Computed values

We ran HISS on substitutional Cl on the O site in amorphous In-Ga-O (In:Ga = 1:2) (remark: a learned potential made the glass; not checked against measurements) and found that its intersite standard deviation of the energy change on filling the oxygen vacancy (per ½Cl2 consumed, vacant site charge 0, filled site charge +1, ε_F at the CBM) is 0.86 eV.